Computed values

SiCl3CH3 adsorbate on Ru(0001)
functional: rev-vdW-DF2
remark: this method missed its lab check
ΔE_ads (negative for stable adsorption): -0.66 eV
formation energy w.r.t. CH4(g) + SiH4(g) + HCl(g) + H2(g): -3.04 eV

SiHMe3 adsorbed on α-cristobalite SiO2(101) with 4.9 Si-CH3 per nm², coverage 0.61 per nm², intact
functional: r2SCAN+rVV10
remark: not checked against measurements
binding energy to the surface (negative if bound): -0.29 eV

CO adsorbed on bare Ge(100), with buckled dimers (p(2×2)), coverage 0.78 per nm², intact
functional: HSE06-D3//r2SCAN+rVV10
remark: the same calculation in r2SCAN+rVV10 missed its lab check
binding energy to the surface (negative if bound): -0.64 eV

N2 on the fluorinated (001) surface of monoclinic HfO2 carrying 7.6 bridging F atoms per nm², coverage 0.95 per nm², intact
functional: RPBE-D3//r2SCAN+rVV10
remark: not checked against measurements; one of several forms of this termination; the surface is metastable, as it has a lower form
binding energy to the surface (negative if bound): -0.23 eV

hexafluoroacetylacetone (enol) adsorbed on bare Si(100), with buckled dimers (p(2×2)), coverage 0.85 per nm², intact
functional: r2SCAN+rVV10
remark: this method missed its lab check
binding energy to the surface (negative if bound): -3.10 eV

TiI3 on the N/Ti-terminated (100) surface of TiN
functional: rev-vdW-DF2
remark: this method missed its lab check
ΔE_ads (negative for stable adsorption): -3.56 eV
formation energy E_f with respect to solid titanium and gaseous HI and H2: -5.95 eV

RhCl(PF3)2 adsorbed on the Rh(111) surface precovered with 5.7 × 10^14 NH/cm², 1.57 nm² cell
functional: r2SCAN+rVV10//rev-vdW-DF2
remark: the same calculation in rev-vdW-DF2 missed its lab check on clean surfaces; the slab's lower magnetic state isn't used
ΔE_ads (negative for stable adsorption): -3.47 eV

MeSH adsorbed on bare α-Al2O3(0001), coverage 0.73 per nm², intact
functional: ωB97M-V//r2SCAN+rVV10
remark: not checked against measurements
binding energy to the surface (negative if bound): -1.28 eV

AlMe2Cl adsorbed on bare rutile TiO2(110), coverage 0.87 per nm², intact
functional: ωB97M-V//r2SCAN+rVV10
remark: not checked against measurements; depends on the slab's thickness; counts from the monomer, though the vapour can be largely dimers
binding energy to the surface (negative if bound): -2.12 eV

SiH3Br(ads) on TiSi2(111) (C54 phase, Si termination) with a precoverage of 17.6 Si/nm², 1.36 nm² cell
functional: RPBE//rev-vdW-DF2
remark: the same calculation in rev-vdW-DF2 missed its lab check on clean surfaces; the surface itself rearranges; the layer rearranges into a lower form than its reference; the layer has a lower arrangement that the search missed; the search may have missed a lower arrangement of the layer
ΔE_ads (negative for stable adsorption): 0.22 eV

atomic F adsorbed on Mo(110), with half a layer of O in threefold hollows (2×1), coverage 0.89 per nm²
functional: r2SCAN+rVV10
remark: not checked against measurements
binding energy to the surface (negative if bound): -4.90 eV
adsorption energy referenced to half a gas-phase F2 molecule: -4.04 eV

BuSH adsorbed on amorphous Si3N4 with 4.3 NH2 and 4.3 NH per nm², coverage 0.86 per nm², intact
functional: r2SCAN+rVV10
remark: not checked against measurements; one small patch, and a learned potential made the glass; the surface is metastable, as it has a lower form
binding energy to the surface (negative if bound): -0.77 eV

SiH3N(CH3)2 on Si-terminated tetragonal MoSi2(112) at an initial Si adatom coverage of 16.9 × 10¹⁴ cm⁻², 1.24 nm² cell
functional: rev-vdW-DF2
remark: this method missed its lab check on clean surfaces; the surface itself rearranges; the layer has a lower arrangement that the search missed
ΔE_ads (negative for stable adsorption): -1.20 eV
change in adsorbate binding energy from the clean surface (positive = weakened, negative = strengthened): 0.08 eV

ZnEt2 adsorbed on GaN(0001), with NH2 on three in four of the top Ga atoms and NH3 on the rest, coverage 0.95 per nm², intact
functional: HSE06-D3//r2SCAN+rVV10
remark: not checked against measurements; the slab has an unscreened polarization field
binding energy to the surface (negative if bound): -0.60 eV

CH2CCH2 adsorbed on N-terminated ε-TaN(10-11)
functional: r2SCAN+rVV10//rev-vdW-DF2
remark: the same calculation in rev-vdW-DF2 missed its lab check
ΔE_ads (negative for stable adsorption): -3.84 eV
energy of formation from CH4(g) and H2(g): 1.36 eV

atomic F adsorbed on Ir(211) precovered with 5.5 F per nm², 1.09 nm² cell
functional: RPBE//rev-vdW-DF2
remark: the same calculation in rev-vdW-DF2 missed its lab check on clean surfaces
ΔE_ads (negative for stable adsorption): -2.99 eV
change in adsorbate binding energy from the clean surface (positive = weakened, negative = strengthened): 0.80 eV

TaCl5 adsorbed on freestanding monolayer h-BN, coverage 0.74 per nm², intact
functional: HSE06-D3//r2SCAN+rVV10
remark: not checked against measurements
binding energy to the surface (negative if bound): -0.58 eV

N2 adsorbed on a free monolayer of MoS2, with one top S in 16 missing, coverage 0.72 per nm², intact
functional: HSE06-D3//r2SCAN+rVV10
remark: not checked against measurements
binding energy to the surface (negative if bound): -0.20 eV

RuCpEt(CO)2 adsorbed on hydroxylated monoclinic ZrO2(-111), with 4.5 bridging OH per nm², coverage 0.75 per nm², intact
functional: HSE06-D3//r2SCAN+rVV10
remark: not checked against measurements
binding energy to the surface (negative if bound): -1.09 eV

adsorbed H2O on Si-terminated TaSi2(10-12)
functional: RPBE//rev-vdW-DF2
remark: the same calculation in rev-vdW-DF2 missed its lab check
ΔE_ads (negative for stable adsorption): -0.06 eV